| compound | symmetry | system | theory | remark | result | experiment |
|---|---|---|---|---|---|---|
| Zn₂GeO₄ | I4̄2d, No. 122 | - | mBJ | - | computed widest gap near the Fermi level 4.091 eV; computed gap between filled and empty levels 4.091 eV | Zn2GeO4 (willemite, R-3): band gap 4.6 eV |
| SnSSe | P2/m, No. 10 | - | PBE+D3(BJ) | - | volume 24 Å³ per atom | - |
| TiK₂F₆ (101̄0) | P3̄m1, No. 164 | 19.8 Å thick layer | r2SCAN | - | surface energy 0.2 J/m² | - |
| GaIn₂P₃ (100) | Imm2, No. 44 | 6.0 Å thick layer | PW91 | doubtful: it includes the strain energy of another functional's geometry | surface energy 0.7 J/m² | - |